DFT results

## monoclinic HfO2 (space group P21/c), Zr on Hf's site next to a vacancy of O, on the O site with 3 Hf neighbours at a mean 2.08 Å, net spin 0 μB at charge +2 and 1 μB at charge +1
DD-r2SCAN results
remark: from an extrapolated curve; such barriers missed their lab check, and real ones can be far lower
classical capture barrier from the configuration-coordinate curves (electron capture at charge +2): 0.45 eV